Q: What does DFT (PBEsol) give for the band of the Si-O stretch of OH bonded to Si (mixed with the motion of the slab's own bonds; 4 modes per cell) at the reacting site after the step O-H* + SiMe3(NEt2) → O-SiMe2(NEt2)* + CH4 on amorphous SiO$_{2}$ surface model (OH coverage = 4.1 nm⁻²) (computational cell 1.5 nm² in area) (remark: one small patch, and a learned potential made the glass; the product may have lower forms)?
A: The average length of the bonds undergoing the stretching vibration is 1.623 Å.